DFT results

## methyl-functionalized amorphous SiO2 (model of SiOCH) with 2.8 Si-CH3/nm² and 1.4 OH/nm², reaction O-H* + TiBr4 → O-TiBr3* + HBr, 1.45 nm² of surface per supercell
ωB97M-V//r2SCAN+rVV10 results
remark: r2SCAN+rVV10 missed its lab check on barriers; one patch of a glass that a learned potential made; the slab may have a lower form
energy barrier with respect to the adsorbed state: 0.67 eV
saddle-point energy relative to the isolated reactants: 0.05 eV

## otherwise H-covered Si(001)-2×1 with rebonded SB steps, reaction GeH2(g) → GeH2* (addition to dangling bonds; the Ge atom bridges the two sites) at the two atoms of the upper terrace's last dimer (bare Si and bare Si), 4.73 nm² cell
r2SCAN+rVV10 results
remark: this method missed its lab check on barriers; no saddle was found
ΔE‡ (from the start of the path): 0.00 eV